- gupeiite (triiron silicide): revPBE heat of formation -0.29 eV per atom; vs experiment: formation enthalpy -93.72 kJ/mol
- caesium hydroxide [No. 36]: PBEsol heat of formation -1.36 eV per atom; vs experiment: CsOH (II): formation enthalpy -407 kJ/mol, or -1.41 eV/atom